A (11-20)-oriented surface of ordered CuGa0.5Al0.5O2 in P-3m1, no. 164 (top layer Cu2GaAlO4, then Cu2GaAlO4, from the bulk band edges) was studied in r2SCAN, where its VBM depth below vacuum equals 4.80 eV. The lithium interstitial in yttrium sesquisulfide in Pnma, no. 62 was studied in HSE06, where its (+1/0) CTL above the VBM equals 1.43 eV and its (+1/0) CTL below the CBM equals 0.02 eV. Within r²SCAN+rVV10, a (011)-oriented surface of Cs3HgCl5 in Pnma, no. 62 (top layer Cl, then Cl and Cs) is found to have an outward shift δz of outer Cl atoms with respect to mid-slab of -0.49 Å. A (0001)-oriented surface of CaCu5-type YbNi5 (top layer YbNi2, then 3 Ni) was studied in r2SCAN, where its E_vac − EF equals 4.22 eV. Within r²SCAN+rVV10 with HSE06 band edges, a carbon atom occupying an arsenic lattice site in ordered Mg0.5Cd0.5GeAs2 in I-4, no. 82 (in the growth environment that most promotes this defect) is found to have a formation energy in the 0 charge state with the Fermi level at the valence band maximum of 3.02 eV and a formation energy in the -1 charge state with the Fermi level at the valence band maximum of 3.04 eV. A (10-11)-oriented surface of Sc2Fe3Al in P63/mmc, no. 194 (top layer half a plane of Al, then ScFe) was studied in r2SCAN, where its site-projected magnetic moment of the outermost Fe atoms equals 2.77 μ_B. A (011)-oriented surface of Y6Co2Zn in Immm, no. 71 (top layer Zn, then Y and, on the other side, top layer Y, then Co) was studied in r2SCAN, where its mean surface excess energy per unit area equals 1.11 J m-2 and its average isotropic surface stress (positive = tensile) equals 0.9 N/m. A (001)-oriented surface of Sr2BN2I in P21/m, no. 11 (top layer N, then B, from the bulk band edges) was studied in r2SCAN, where its VBM depth below vacuum equals 4.57 eV. K on Ba's site in Ba3MgTa2O9 in P-3m1 (site 2d at 1/3 2/3 0.34, in the growth that favours it most) was studied in r²SCAN with HSE06 band edges (remark: further charges may be stable), where its formation energy with the Fermi level at midgap equals -0.40 eV. A (100)-oriented surface of BaAs3 in C2/m, no. 12 (top layer As, then 2 As) was studied in r²SCAN+rVV10, where its E_vac − EF equals 4.13 eV. A lithium atom occupying a cadmium lattice site in ordered Mg0.2Cd0.8S in R3m, no. 160 (3a (0, 0, 0.8)) was studied in r²SCAN+rVV10 with HSE06 band edges, where its no. of unpaired e⁻ (charge +1) equals 0.00, its no. of unpaired e⁻ (charge 0) equals 1 and its no. of unpaired e⁻ (charge -1) equals 0.00. Within r²SCAN with HSE06 band edges, Al on Si's site in La2SiO5 in C2/c (in the growth that favours it most) is found to have a formation energy in the +1 charge state with the Fermi level at the valence band maximum of 2.07 eV, a formation energy in the 0 charge state with the Fermi level at the valence band maximum of 2.08 eV and a formation energy in the -1 charge state with the Fermi level at the valence band maximum of 3.37 eV. Within HSE06, a nitrogen atom occupying an oxygen lattice site in CaBi6V4O20 in P-1, no. 2 (atomic position 2i: 0.06, 0.81, 0.42) is found to have a (+3/+2) CTL above the VBM of 0.72 eV and a (+3/+2) CTL below the CBM of 3.26 eV. A (311)-oriented surface of rock-salt terbium(III) nitride (top layer half a plane of Tb, then N) was studied in r2SCAN, where its surface energy per unit area equals 1.85 J m-2. Within HSE06, the magnesium-carbon pair (Mg(C)–C(i)) in carbon in Fd-3m, no. 227 (remark: shallow levels aren't counted) is found to have a lower limit of the stable charge-state range of -2 e. Within DD-RSH-CAM, the oxygen vacancy in YZnPO in R-3m, no. 166 (remark: further charges may be stable) is found to have a (+2/+1) CTL above the VBM of 0.49 eV, a (+2/+1) CTL below the CBM of 1.79 eV, a (+1/0) CTL above the VBM of 1.09 eV and a (+1/0) CTL below the CBM of 1.19 eV.